Simulation summary

| formula | symmetry | case | method | remark | result |
|---|---|---|---|---|---|
| amorphous 2:3:1 indium-gallium-zinc oxide | - | Ga atom (bonded to 5 O; 3.66 Å from the defect) at interstitial H (charge -1; as H on metal; nearest metals In at 1.7 Å, In at 3.0 Å, Ga at 3.1 Å, Ga at 3.3 Å and Ga at 3.6 Å) | r²SCAN | not checked against measurements; a learned potential made the glass; usually not the lowest form at this charge; without the cell's charged background, about 0.2 eV higher per unit of positive charge; with the core hole its sign may differ | initial-state Ga 1s binding-energy shift (relative to its element's mean in the defect-free film) -0.15 eV; initial-state Ga 1s binding-energy shift (relative to the same atom without the defect) -0.08 eV |
| *NH3 → *NH2 + *H on CO*-precovered Rh(111), 9.9 CO* nm⁻² | - | cell cross-section 1.01 nm^2 | r2SCAN+rVV10//rev-vdW-DF2 | not checked against measurements; the slab's lower magnetic state isn't used | reaction energy (each species adsorbed separately) 1.03 eV |
| the first transition state in the aqueous cleavage of the Ti-O bond of Ti(OH)3-OTi(OH)3 (a cluster model of TiO2) by Cl⁻ | - | 3 further explicit waters, etchant at 1 mol/L, a path on which the metal first binds the new group; at this point: Ti-Cl forms | ωB97M-V/SMD//B3LYP-D4 | - | Ti-O Wiberg bond order (bond to the leaving group) 0.54; Ti-Cl Wiberg bond order (forming bond) 0.17 |
| 5.3 nm⁻² HF adsorbed on β-Si3N4(0001) with 6.0 nm⁻² NH2 and 6.0 nm⁻² NH | - | 1.50 nm^2 surface supercell | rev-vdW-DF2//r2SCAN+rVV10 | - | shift of the vacuum level from the unmodified surface (against the potential deep in the slab) 0.44 eV |
| surface reaction Mo(CO)2_ads → Mo(CO)_ads + CO_ads on Mo(110) with a C precoverage of 11.6 × 10¹⁴ atoms/cm² | - | cell cross-section 1.12 nm^2 | rev-vdW-DF2 | this method puts whole depositions too far uphill; the surface itself rearranges; the layer rearranges into a lower form than its reference; the layer has a lower arrangement that the search missed; the search may have missed a lower arrangement of the layer; may include a further rebuilding of the surface | reaction energy (each species adsorbed separately) 0.49 eV |
| missing O atom near the interface of amorphous Hf0.5Zr0.5O2 with amorphous SiO2 | - | 5.4 Å into the amorphous SiO2 from interface 1, total charge 0, reaction: Si-Si + H2 → Si-H + H-Si | HSE | one path at one site in one model; the products have a lower arrangement; not checked against measurements | energy of the final state relative to the neutral site alone and H2 in the gas 1.60 eV |
| a shorted capacitor of polar (Pca21) Hf0.5Zr0.5O2 (001) between Ta-ended TaN(111) electrodes | - | 8 cation planes thick, ordered alloy, rock-salt TaN strained to fit the film, abrupt single-domain model, polarization counted from cubic fluorite, with 1 O removed for each outermost cation at its top interface, polarized away from the top interface | LDA on r2SCAN+rVV10 geometries | the same calculation in HSE06 missed its lab check | electron barrier (interface that the polarization points away from) 1.21 eV; electron barrier (interface that the polarization points toward) 1.55 eV; hole barrier (interface that the polarization points away from) 2.79 eV; hole barrier (interface that the polarization points toward) 2.45 eV |
| wurtzite gallium(III) nitride | - | substitutional fluorine on the nitrogen site neighboring substitutional scandium on the gallium site, μ_tot(q = +2) = 0 μB, μ_tot(q = +1) = 1 μB | HISS | one charge is never the lowest (negative U); such values missed their lab check | vertical photoionization energy (electron release from charge +1) 2.52 eV; vertical emission energy if radiative (hole capture at charge +1) 1.54 eV |
| α-quartz silicon dioxide | - | substitutional arsenic on the silicon site neighboring substitutional sulfur on the oxygen site, charge 0, spin 1/2, about C1 symmetry, nucleus: O with 2 Si at 1.61 Å, 6.27 Å from the atom with the most spin | HSE | - | principal ¹⁷O hyperfine value (smallest in size) -3.63 MHz; principal ¹⁷O hyperfine value (middle in size) -3.75 MHz; principal ¹⁷O hyperfine value (largest in size) -8.33 MHz; core-polarization part of the isotropic ¹⁷O hyperfine coupling 1.09 MHz |
| amorphous In-Ga-Zn oxide (In:Ga:Zn = 3:1:2) | - | O atom (bonded to 2 Ga and 1 Zn; 3.29 Å from the defect) at an O vacancy with one H 2.8 Å away (charge -1; as H on metal; the missing O was bonded to 1 In, 1 Ga and 2 Zn; the metals nearest to the vacant site are Ga at 1.5 Å, In at 1.8 Å, Zn at 2.7 Å, Zn at 2.9 Å and Zn at 3.0 Å) | LAK on r2SCAN geometries | such values missed their lab check; a learned potential made the glass; it may ionize in a larger cell; metals trap two of the electrons, and in HSE06 such forms are almost never as stable as charge +1 | quadrupole coupling C_Q of ¹⁷O 5.10 MHz |
| reaction Ni(iPr-dad)2* → Ni(iPr-dad)* + iPr-dad* on Al/Ni-terminated NiAl(110) precovered with 1.8 CH3CH(CH2)CH3 per nm² | - | 1.64 nm² cell, iPr-dad: 1,4-diisopropyl-1,4-diazabutadiene | optB88-vdW//rev-vdW-DF2 | the same calculation in rev-vdW-DF2 missed its lab check on clean surfaces' barriers; DFT didn't follow the whole path; the clean surface's value is doubtful | energy of the transition state less that on the clean surface, both relative to the gas 0.00 eV |
| Ga/Pt(100) (single adatom) | - | - | RPBE | the same calculation in r2SCAN+rVV10 missed its lab check on metal adatoms | adsorption energy from the free atom (negative if bound) -4.354 eV |
| titanium diboride | P6/mmm | substitutional iron on the boron site, element-rich limits at μ_i = μ_i(pure element) or where a vacancy formation energy reaches zero, other compounds neglected | r²SCAN | not checked against measurements; may not be converged with the cell's size | solution energy (Ti-rich, Fe from bulk Fe) 3.60 eV; solution energy (B-rich, Fe from bulk Fe) 5.29 eV |
| amorphous 3:2:1 indium-gallium-zinc oxide | - | Ga atom (bonded to 4 O; 2.57 Å from the defect) at interstitial H (charge -1; as a hydroxyl; nearest metals In at 2.6 Å, Ga at 2.6 Å, In at 2.6 Å, In at 2.6 Å and Ga at 2.9 Å) | r²SCAN | such values missed their lab check; a learned potential made the glass; it may ionize in a larger cell; metals trap two of the electrons, and in HSE06 such forms are almost never as stable as charge +1 | quadrupole coupling C_Q of ⁷¹Ga 5.8 MHz; field-gradient asymmetry η 0.43 |
| a single Mn adatom on bare GaAs(110) | - | - | rev-vdW-DF2 | the same calculation in r2SCAN+rVV10 missed its lab check on barriers | hopping diffusion barrier in the easiest direction 0.343 eV; hopping diffusion barrier in the second easiest direction 1.188 eV |
| Si(100)-(2×1):F with one F per dimer Si atom | - | one impact of a neutral 25 eV Kr atom, along the normal, straight-in line passing 1.31 Å from Si (z = −2.5 Å) and 0.63 Å from Si (z = −3.9 Å), z from the top, slab at 0 K, depth convention positive below the host's highest atom | r2SCAN molecular dynamics | one trajectory, not a mean | depth of the projectile (at 636.2 fs) 1.90 Å |